Computed values

initially bare Rh(111), after adsorbing 1.3 F per nm², removal of one surface atom as Rh(g), 0.75 nm² cell by r2SCAN+rVV10 (remark: not checked against measurements; an upper bound; its electronic state is in doubt; r2SCAN+rVV10's magnetism here may be an artefact) => energy cost of removal at the easiest site found, with any ligands abstracted from the surface 6.84 eV
initially bare CoSi2(111), ending in a Si-Co-Si trilayer, after adsorbing 16.4 S per nm², removal of one surface atom as Co(g), 1.10 nm² cell by RPBE//r2SCAN+rVV10 (remark: not checked against measurements; a rebuilt layer, which a real surface needn't reach; an upper bound) => energy cost of removal at the easiest site found, with any ligands abstracted from the surface 4.92 eV
originally adsorbate-free diamond(100) with rows of non-buckled dimers in 2×1 order, with 4.0 Cl nm⁻² added by adsorption, removal of one surface atom as CCl4(g), 1.01 nm² surface cell by HSE06//r2SCAN+rVV10 (remark: not checked against measurements; an upper bound; r2SCAN+rVV10's magnetism here may be an artefact) => energy cost of removal at the easiest site found, with any ligands abstracted from the surface 9.93 eV
hydroxylated (0001) face of hexagonal-phase La2O3 in a rearranged configuration with OH, after adsorbing 5.0 molecules of HCl per square nanometer, removal of one surface atom as LaCl3(g), 1.20 nm² surface cell by r2SCAN+rVV10 (remark: not checked against measurements; a rebuilt layer, which a real surface needn't reach; an upper bound) => energy cost of removal at the easiest site found, with any ligands abstracted from the surface 6.70 eV
initially bare Au(100), after adsorbing 8.9 I per nm², removal of one surface atom as AuI3(g), 1.34 nm² cell by RPBE//r2SCAN+rVV10 (remark: not checked against measurements; a rebuilt layer, which a real surface needn't reach; an upper bound) => energy cost of removal at the easiest site found, with any ligands abstracted from the surface 0.13 eV
pristine rutile TiO2(110) after adsorption of 5.2 HBr/nm², removal of one surface atom as TiBr4(g), 1.15 nm² surface cell by HSE06//r2SCAN+rVV10 (remark: not checked against measurements; a rebuilt layer, which a real surface needn't reach; an upper bound; sensitive to the slab's thickness) => energy cost of removal at the easiest site found, with any ligands abstracted from the surface 1.89 eV
C54-TiSi2(001), restructured from the clean surface, after adsorbing 5.1 O per nm², removal of one surface atom as SiO(g), 1.57 nm² surface cell by RPBE//r2SCAN+rVV10 (remark: not checked against measurements; a rebuilt layer, which a real surface needn't reach; an upper bound) => energy cost of removal at the easiest site found, with any ligands abstracted from the surface 3.20 eV
α-quartz SiO2(10-10) with 7.6 vicinal silanols per nm², after adsorbing 6.1 HF per nm², removal of one surface atom as SiF4(g), 1.31 nm² surface cell by r2SCAN+rVV10 (remark: not checked against measurements; an upper bound) => energy cost of removal at the easiest site found, with any ligands abstracted from the surface 2.69 eV
Si(111)(2×2) + 3.9 Br/nm², adsorbed on the bare adatom–rest-atom surface, removal of one surface atom as SiBr(g), 1.53 nm² surface cell by RPBE//r2SCAN+rVV10 (remark: not checked against measurements; an upper bound) => energy cost of removal at the easiest site found, with any ligands abstracted from the surface 3.89 eV
niobium (110) surface, bare before adsorption, with 4.3 × 10¹⁴ N atoms/cm² adsorbed, removal of one surface atom as Nb(g), 0.92 nm² surface cell by r2SCAN+rVV10 (remark: not checked against measurements; an upper bound) => energy cost of removal at the easiest site found, with any ligands abstracted from the surface 8.11 eV
GaN(10-10):F,H (one F per top Ga, one H per top N) with 2.0 N nm⁻² each swapped for 3 F, removal of one surface atom as GaF3(g), 0.99 nm² surface cell by RPBE//r2SCAN+rVV10 (remark: not checked against measurements; a rebuilt layer, which a real surface needn't reach; an upper bound) => energy cost of removal at the easiest site found, with any ligands abstracted from the surface 0.64 eV
hydroxylated m-ZrO2(001) (7.5 bridging OH/nm²) after adsorption of 7.5 HCl/nm², removal of one surface atom as ZrCl4(g), 1.07 nm² surface cell by RPBE//r2SCAN+rVV10 (remark: not checked against measurements; a rebuilt layer, which a real surface needn't reach; an upper bound) => energy cost of removal at the easiest site found, with any ligands abstracted from the surface -0.45 eV
pristine p(2×2)-reconstructed Si0.5Ge0.5(100) slab with tilted dimers after O adsorption at 9.8 per nm², removal of one surface atom as GeO(g), 1.23 nm² surface cell by r2SCAN+rVV10 (remark: not checked against measurements; a rebuilt layer, which a real surface needn't reach; an upper bound; one random arrangement of the alloy) => energy cost of removal at the easiest site found, with any ligands abstracted from the surface 6.23 eV
rearranged form of amorphous Si3N4 with NH2 and NH, after adsorbing 1.7 HCl per nm², removal of one surface atom as NH3(g), 1.16 nm² cell by r2SCAN+rVV10 (remark: not checked against measurements; a rebuilt layer, which a real surface needn't reach; an upper bound; one patch of a glass that a learned potential made; the starting surface has a lower form) => energy cost of removal at the easiest site found, with any ligands abstracted from the surface 1.73 eV
TiO2-terminated (001) surface of tetragonal SrTiO3, bare before adsorbing 5.0 HBr per nm², removal of one surface atom as TiBr4(g), 1.21 nm² surface cell by rev-vdW-DF2//r2SCAN+rVV10 (remark: not checked against measurements; a rebuilt layer, which a real surface needn't reach; an upper bound) => energy cost of removal at the easiest site found, with any ligands abstracted from the surface 4.93 eV
O-covered GaAs(110) at a coverage of 26.6 O atoms/nm², starting from the clean surface, removal of one surface atom as AsO(g), 1.35 nm² surface cell by r2SCAN+rVV10 (remark: not checked against measurements; a rebuilt layer, which a real surface needn't reach; an upper bound) => energy cost of removal at the easiest site found, with any ligands abstracted from the surface 4.88 eV
fluorinated α-Al2O3(0001), with 15.3 bridging F per nm², after adsorbing 5.8 HF per nm², removal of one surface atom as AlF3(g), 1.37 nm² cell by RPBE//r2SCAN+rVV10 (remark: not checked against measurements; a rebuilt layer, which a real surface needn't reach; an upper bound) => energy cost of removal at the easiest site found, with any ligands abstracted from the surface 2.58 eV
AlN(0001) with 8.0 × 10¹⁴ HF/cm² adsorbed on an initial termination of 75% Al–OH and 25% Al–H2O, removal of one surface atom as NH3(g), 1.00 nm² surface cell by r2SCAN+rVV10 (remark: not checked against measurements; a rebuilt layer, which a real surface needn't reach; an upper bound; the polar slab has an unscreened field; the starting surface has a lower form) => energy cost of removal at the easiest site found, with any ligands abstracted from the surface 2.29 eV
surface formed by adsorbing HCl on bare InP(110) at an areal density of 8.2 nm⁻², removal of one surface atom as InCl(g), 1.47 nm² surface cell by HSE06//r2SCAN+rVV10 (remark: not checked against measurements; a rebuilt layer, which a real surface needn't reach; an upper bound) => energy cost of removal at the easiest site found, with any ligands abstracted from the surface 2.76 eV
tungsten (110) surface, bare before adsorption, with 10.6 × 10¹⁴ S atoms/cm² adsorbed, removal of one surface atom as W(g), 0.85 nm² surface cell by RPBE//r2SCAN+rVV10 (remark: not checked against measurements; an upper bound) => energy cost of removal at the easiest site found, with any ligands abstracted from the surface 8.06 eV
(111) surface of cubic bixbyite Y2O3, initially clean, following adsorption of 1.5 HBr nm⁻², removal of one surface atom as H2O(g), 1.94 nm² surface cell by RPBE//r2SCAN+rVV10 (remark: not checked against measurements; an upper bound) => energy cost of removal at the easiest site found, with any ligands abstracted from the surface 2.69 eV
structurally rearranged OH-functionalized amorphous Ta2O5 that has adsorbed 4.7 HCl molecules per square nanometer, removal of one surface atom as H2O(g), 1.27 nm² surface cell by RPBE//r2SCAN+rVV10 (remark: not checked against measurements; a rebuilt layer, which a real surface needn't reach; an upper bound; one patch of a glass that a learned potential made; the starting surface has a lower form) => energy cost of removal at the easiest site found, with any ligands abstracted from the surface 0.36 eV
originally bare ZrN(100) in which 9.5 N per nm² were replaced by 3 F apiece, removal of one surface atom as ZrF2(g), 0.84 nm² surface cell by r2SCAN+rVV10 (remark: not checked against measurements; a rebuilt layer, which a real surface needn't reach; an upper bound; its electronic state is in doubt) => energy cost of removal at the easiest site found, with any ligands abstracted from the surface 4.80 eV
mixed H/Cl-terminated Ge(111), made from the one-H-per-top-Ge-atom surface by replacing 7.2 H per nm² with Cl, removal of one surface atom as GeCl2(g), 1.25 nm² surface cell by r2SCAN+rVV10 (remark: not checked against measurements; an upper bound) => energy cost of removal at the easiest site found, with any ligands abstracted from the surface 3.83 eV
4H polytype SiC(11-20), adsorbed H coverage 18.6 nm⁻² on the initially clean surface, removal of one surface atom as SiH4(g), 1.07 nm² surface cell by RPBE//r2SCAN+rVV10 (remark: not checked against measurements; a rebuilt layer, which a real surface needn't reach; an upper bound) => energy cost of removal at the easiest site found, with any ligands abstracted from the surface 2.52 eV
initially bare rutile GeO2(110), after adsorbing 5.6 HCl per nm², removal of one surface atom as H2O(g), 1.07 nm² cell by HSE06//r2SCAN+rVV10 (remark: not checked against measurements; an upper bound; sensitive to the slab's thickness) => energy cost of removal at the easiest site found, with any ligands abstracted from the surface 0.84 eV
hydroxylated rutile SnO2(110) slab (OH_t = 4.7 nm⁻², OH_b = 4.7 nm⁻²) after OH→Br exchange of 4.7 nm⁻², removal of one surface atom as SnBr4(g), 1.29 nm² surface cell by HSE06//r2SCAN+rVV10 (remark: not checked against measurements; an upper bound; sensitive to the slab's thickness) => energy cost of removal at the easiest site found, with any ligands abstracted from the surface 4.36 eV
surface formed by adsorbing HCl on bare Cu2O(111) at an areal density of 14.5 nm⁻², removal of one surface atom as H2O(g), 1.24 nm² surface cell by RPBE//r2SCAN+rVV10 (remark: not checked against measurements; a rebuilt layer, which a real surface needn't reach; an upper bound) => energy cost of removal at the easiest site found, with any ligands abstracted from the surface 0.59 eV
initially bare Al(100), after adsorbing 6.3 Br per nm², removal of one surface atom as AlBr(g), 1.27 nm² cell by RPBE//r2SCAN+rVV10 (remark: not checked against measurements; a rebuilt layer, which a real surface needn't reach; an upper bound) => energy cost of removal at the easiest site found, with any ligands abstracted from the surface 1.54 eV